MACE-MPA-0 (machine-learned potential) run on NiCuAl (I4mm), (110) surface, 4.1 Å film finished: specific surface energy = 1.4 J m⁻²
r²SCAN+rVV10+SOC run on monoclinic Ge3Sb2Se3Te3 (Cm), substitutional copper on the germanium site (site 2 of 3), 1-in-9 replacement finished: electronic density of states near the Fermi level (within about 0.4 eV) = 0.214 states/eV per atom
MS-B86bl run on Ti5CrN6 (C2/m), Hf substituting for Ti (site 3 of 3), 1 in 15 (remark: not the ground state; doubtful: it includes the strain energy of another functional's geometry) finished: substitution energy = 0.1 eV
HSE03 run on hexagonal HSSc (P-6m2), (11-20)-oriented surface, 6.9-Å-thick slab finished: calculated lowest direct bandgap = 2.231 eV
r2SCAN run on Zr6N (C2/m), As substituting for N, 1 in 4 finished: substitution energy = 3.3 eV
BEEF-vdW run on Ba5CaMg4 (P4/mmm), Al substituting for Mg (site 2 of 2), 1 in 16 finished: electronic density of states near the Fermi level (within about 0.4 eV) = 1.095 states/eV per atom
MACE-MPA-0 (machine-learned potential) run on orthorhombic N2OTaY (Pnma), (100)-oriented surface, 5.7-Å-thick slab finished: specific surface energy = 1.2 J m⁻²
BEEF-vdW run on tetragonal Al5Co2PtRu2 (P4mm), neutral vacancy on the aluminum sublattice (site 1 of 5), 40-atom host supercell finished: electronic density of states near the Fermi level (within about 0.4 eV) = 0.538 states/eV per atom, maximum spin magnetic moment on a single atom = 0.001 Bohr magnetons
BEEF-vdW run on hexagonal GeHf2N (P6_3/mmc), (11-20)-oriented surface, 8.0-Å-thick slab finished: workfunction = 3.8 eV
mBJ run on monoclinic Ga3InO16V4 (C2) (remark: doubtful) finished: hole eff. mass (directional harmonic avg.) = 1.692 m_e
r2SCAN run on Mn7CdO12 (Im-3), neutral Cd-on-Mn antisite (6-fold site), 40-atom cell finished: electronic density of states near the Fermi level (within about 0.4 eV) = 0.115 states/eV per atom, DOS spin polarization near E_F = 99.97 %, total spin moment m_s of the cell = 49 Bohr magnetons, maximum spin magnetic moment on a single atom = 3.478 Bohr magnetons
HSE06 run on monoclinic Cd3O7Zn4 (Cm) finished: calculated widest gap in the density of states around E_F = 1.608 eV, calculated HOMO-LUMO gap = 1.608 eV